vanadium aluminium carbide (P6₃/mmc), Re interstitial migration by r2SCAN => magnetic moment of Re (at the transition state) 0 μB, relaxation volume (at the transition state) 19.6 Å³, shortest Re-Al distance (at the transition state) 2.30 Å, shortest Re-V distance (at the transition state) 2.44 Å